First-principles data

| compound | space group | method | computed band gap [eV] |
|---|---|---|---|
| trigonal Cs3As5O9 | P31m | hybrid DFT (HSE06) | 4.3 |